compound, space group, system, method, result
corundum (alumina), -, "nitrogen interstitial defect (Nᵢ), charge -1, C1 symmetry, local vibrational mode: the highest of 2, mainly a stretch of O-N", r2SCAN meta-GGA, fractional contribution to the kinetic energy of the mode from one oxygen atom located 1.49 Å from the defect nitrogen 0.51; mode kinetic energy fraction on the defect N 0.37; fraction of the mode's kinetic energy on a nearby O atom 0.08; angle of the mode eigenvector to the crystallographic c axis at the defect's nitrogen atom 45 degrees
monoclinic hafnium oxide, P2₁/c, "defect pair of a hydrogen interstitial defect and fluorine substituting for oxygen (Hᵢ–F_O), charge -2, at a 4-fold site of O, C1 symmetry, local vibrational mode: the 2nd highest of 3", r2SCAN meta-GGA, mode kinetic energy fraction on the defect H 0.98